Computed values

Task: estimate the PBEsol on HSE06 geometries result for the vacancy–Sc complex (VMg–ScMg) in periclase (magnesium oxide) (charge 0, spin 1/2, about Cs symmetry, nucleus: Sc with 6 O at 2.03 to 2.18 Å, part of the defect, 4.59 Å from the atom with the most spin) (remark: transition-metal guests' couplings missed their lab check; HSE06, which gave the structure, may spread the hole too far).
Answer: isotropic component of the ⁴⁵Sc hyperfine interaction -0.25 MHz and axial anisotropic part b of the scandium-45 hyperfine tensor (A∥ = a + 2b) 0.27 MHz

Q: What does DD-PBE0 on r²SCAN geometries give for an excess Mo atom in non-crystalline ZrO$_{2}$ (charge +5, Fermi level at mid-gap, mean over cells' lowest sites) (remark: not checked against measurements; a learned potential made the glass)?
A: The solution energy relative to a free Mo atom is -6.37 eV.

Q: What does PBEsol give for Os solute substituting for W at the edge dislocation with Burgers vector 1/2⟨111⟩ in tungsten [Im-3m, No. 229] (Burgers vector 1/2⟨111⟩, line along ⟨112⟩, glide plane (110), one defect per 7.7 Å of line)?
A: The distance of the lowest-energy site from the dislocation core centre is 0.7 Å.

Q: What does HSE06-D3(BJ)//r²SCAN+rVV10 give for the etch step (*N)SiF3 + HCl(g) → *NH + SiClF3(g) (HCl breaking the last Si-N back bond; once the site has reacted with 2 HF) on amorphous Si$_{3}$N$_{4}$ with NH$_{2}$ and NH surface densities of 4.3 and 4.3 nm⁻² (at the Si that starts bonded to F at 1.58, F at 1.58, F at 1.58 and N at 1.67 Å, whose 1.67 Å bond breaks, 1.16 nm² cell) (remark: not checked against measurements; a proton is already shared or passed in the adsorbed state; one patch of a glass that a learned potential made; one site of one small amorphous model; the surface is metastable, as it has a lower form)?
A: The E$_{ads}$ = E(surface + reactant) − E(surface) − E(reactant) is -1.10 eV.

Task: estimate the DD-PBE0 on HSE06 geometries result for an Au substitutional on Al (AuAl) in corundum (aluminum oxide) (charge 0, spin 1, about C3 symmetry, nucleus: Au with 6 O at 2.06 to 2.16 Å, part of the defect and with the most spin) (remark: transition-metal guests' couplings missed their lab check; the orbital term is left out, and may be large).
Answer: ¹⁹⁷Au isotropic hyperfine coupling constant -162 MHz and axial hyperfine constant b of the ¹⁹⁷Au nucleus (where A∥ = a + 2b) -1.66 MHz

Q: What does HSE06 (relaxed in HSE06) give for interstitial O in amorphous InGaZnO4 (cooled at 270 K/ps) (at a site where it rests at charge 0 as a peroxide ion, with O bonded to In at 2.15 Å, In at 2.21 Å, Zn at 2.36 Å, and O bonded to Zn at 1.99 Å, Zn at 2.12 Å) (remark: a learned potential made the glass; not checked against measurements, and a related check on crystals missed; one site in one model; a lower form of another sort isn't counted)?
A: The (0/-1) thermodynamic transition level below the conduction band edge is 0.43 eV, the (-1/-2) thermodynamic transition level below the conduction band edge is 1.41 eV, the (0/-1) thermodynamic transition level above the valence band edge is 2.11 eV and the (-1/-2) thermodynamic transition level above the valence band edge is 1.14 eV.

Task: estimate the r²SCAN+rVV10//rev-vdW-DF2 result for the reaction Ru(CH3)Cp(CO)2* → Ru(CH3)Cp(CO)* + CO* on Ru(0001) precovered with 6.3 CH3 per nm² (1.59 nm² cell) (remark: the same calculation in rev-vdW-DF2 missed its lab check on clean surfaces' barriers; the layer rearranges into a higher form than its reference, and a lower one may exist; the search may have missed a lower arrangement of the layer).
Answer: transition-state energy relative to the adsorbed reactant 0.33 eV and transition-state energy relative to that on the clean surface, both referenced to the gas phase 1.84 eV

Q: What does CCSD(T)//ωB97X-D3(BJ) give for ion-pair production in the gas phase (e + TaClBr$_{4}$ → TaBr$_{4}$⁺ + Cl⁻ + e) (remark: not checked against measurements)?
A: The thermochemical threshold E$_{th}$(0 K) is 6.84 eV.

Task: estimate the HSE06 result for S on Ge's site next to a vacancy of Ge in diamond-cubic Ge [Fd-3m] (at the measured lattice, charge -1, spin 1/2, about Cs symmetry, nucleus: Ge with 3 Ge at 2.48 to 2.53 Å, with the most spin, mean of 2 alike) (remark: probably depends on the cell's size; sensitive to the k-mesh; the isotropic part lacks core polarization).
Answer: isotropic hyperfine coupling A$_{iso}$ of the ⁷³Ge nucleus -188 MHz and anisotropic ⁷³Ge hyperfine coupling constant b (A∥ = a + 2b) -6.71 MHz

Q: What does r²SCAN give for an O atom (bonded to 3 Ga; 2.69 Å from the defect) at an O vacancy with one H 3.7 Å away (charge -1; as H on metal; the missing O was bonded to 1 In and 2 Ga; the metals nearest to the vacant site are In at 1.5 Å, In at 2.0 Å, In at 2.4 Å, In at 3.3 Å and Ga at 3.3 Å) in In-Ga-O in the amorphous phase (In:Ga at. ratio 1:1) (remark: such values missed their lab check; a learned potential made the glass; it may ionize in a larger cell; metals trap two of the electrons, and in HSE06 such forms are almost never as stable as charge +1)?
A: The C_Q(¹⁷O) is 6.08 MHz and the quadrupole asymmetry parameter η is 0.10.

Q: What does LDA give for La/Na-substituted SrHfO$_{3}$ in the perovskite structure (1 Sr-site La and 1 Sr-site Na per 8 f.u.) (lowest arrangement found, stress-free, space group Pm, pseudocubic axes a ≤ b ≤ c, single domain at 0 K and fixed strain) (remark: not checked against measurements)?
A: The effective k value along b over ±1 MV/cm is 28.3, the polarisation response to a 1 MV/cm field along b, in the less polarisable sense is 2.41 μC cm⁻², the energy-storage density W at E = 1 MV/cm (E ∥ b, stiffer polarity) is 1.20 J/cm³, the field-induced polarization at 1 MV/cm along b in the softer sense is 2.43 μC cm⁻² and the stored energy density U under an electric field of 1 MV/cm in the more polarizable sense along b is 1.21 J/cm³.

Q: What does DD-PBE0 on HSE06 geometries give for the vacancy–Y complex (VO–YZr) in HZO [Pc, No. 7] (polar orthorhombic phase, Hf and Zr in alternate (001) planes, charge 0, spin 1/2, on the O site with 1 Hf and 2 Zr at a mean 2.11 Å, about C1 symmetry, nucleus: O with 2 Hf at 2.04 to 2.13 Å and 1 Zr at 2.17 Å, 2.13 Å from the atom with the most spin)?
A: The ¹⁷O isotropic hyperfine coupling constant is -7.87 MHz, the ¹⁷O anisotropic hfi parameter (A∥ − a)/2 is -1.85 MHz, the ¹⁷O quadrupolar coupling constant C$_{Q}$ is 2.25 MHz and the Voronoi spin population of the atom is 0.035 electrons.

Q: What does r²SCAN on HSE06 geometries give for the Si–Hf complex (SiAl–HfAl) in wurtzite aluminum nitride (charge +1, spin 1/2, about C1 symmetry, nucleus: Al with 4 N at 1.87 to 1.95 Å, 3.26 Å from the atom with the most spin) (remark: sensitive to the k-mesh; rough, as it's sensitive to the k-mesh; the isotropic part lacks core polarization)?
A: The isotropic ²⁷Al HFCC is 13.9 MHz and the axial part b of the aluminum-27 hyperfine interaction (A∥ = A$_{iso}$ + 2b) is 1.17 MHz.

Task: estimate the harmonic transition-state theory on rev-vdW-DF2 result for the reaction Ti(CH3)2Cp2* → Ti(cyclo[CCHCHCHCH])(CH3)2(Cp)* + H* on Si-terminated C54-TiSi2(111) precovered with 2.8 (Cp) per nm² (1.82 nm² cell) (remark: this method missed its lab check on clean surfaces' barriers; the surface itself rearranges; may be too fast, as any rise to the separated fragments isn't counted).
Answer: 200 °C forward rate constant, log10(k/s⁻¹) -4.1, 300 °C forward rate constant, log10(k/s⁻¹) -1.5, 400 °C forward rate constant, log10(k/s⁻¹) 0.3 and log10 of the reactive sticking probability at 300 °C, assuming no blocking by the layer -12.6

Task: estimate the r²SCAN result for Mn substituting for Ni at the (111) twin boundary in MnP-type NiSi (substituting for Ni 1.3 Å from the boundary plane, one solute atom per 1.14 nm²) (remark: not checked against measurements).
Answer: solute binding energy relative to a substitutional site in bulk NiSi, negative if bound 0.01 eV

Q: What does harmonic transition-state theory on optB88-vdW//rev-vdW-DF2 give for the reaction Sc(MeCp)3* → Sc(cyclo[C(CH2)CHCHCHCH])(MeCp)2* + H* on Al/Sc-terminated Al3Sc(111) precovered with 6.9 CH3 per nm² (2.03 nm² cell) (remark: the same calculation in rev-vdW-DF2 missed its lab check on clean surfaces' barriers; the surface itself rearranges; the layer rearranges into a higher form than its reference, and a lower one may exist; may be too fast, as any rise to the separated fragments isn't counted)?
A: The 200 °C forward rate constant, log10(k/s⁻¹) is -0.9, the 300 °C forward rate constant, log10(k/s⁻¹) is 1.3, the 400 °C forward rate constant, log10(k/s⁻¹) is 2.9 and the log10 of the reactive sticking probability at 300 °C, assuming no blocking by the layer is -10.9.